First-principles data

[r2SCAN+U] Pb4MnSb3O13 (Cm): formation energy = -1.65 eV/atom
[HSE06 hybrid DFT] Cs3TlCa2Cl9 (P-3m1): theoretical least direct gap = 1.05 eV, theoretical band gap with spin-orbit coupling = 0.91 eV
[r2SCAN meta-GGA] La2Zn3In3 (Pmmm): field gradient Vzz (La) = 1.46 ×10²¹ V/m², field gradient's asymmetry (La) = 0.53, quadrupole coupling size (La) = 7.26 MHz, highest NQR line (La) = 1.51 MHz
[r2SCAN meta-GGA] RbLaCr2O8 (P4/nnc): quadrupole coupling size (La) = 35.0 MHz, highest NQR line (La) = 7.51 MHz, field gradient Vzz (Cr) = -1.13 ×10²¹ V/m², field gradient's asymmetry (Cr) = 0.00, quadrupole coupling size (Cr) = 4.11 MHz, highest NQR line (Cr) = 2.06 MHz